A neutral Si-site vacancy in cubic Co3Si (Fm-3m, no. 225) (supercell size: 32 atoms) was studied in r²SCAN-L, where its near-Fermi-level density of states (DOS, window half-width ≈ 0.4 eV) equals 0.865 states/eV per atom, its spin polarization near the Fermi level equals -50.51 %, its net μ_spin per cell equals 31.76 Bohr magnetons and its maximum site-projected spin moment equals 1.643 Bohr magnetons.

A Nb-on-Pt substitution in triclinic TiSnPt2Se8 (P-1, no. 2) (on 1 of 4 sublattice sites) was studied in DFT (LDA), where its near-Fermi-level density of states (DOS, window half-width ≈ 0.4 eV) equals 0.287 states/eV per atom.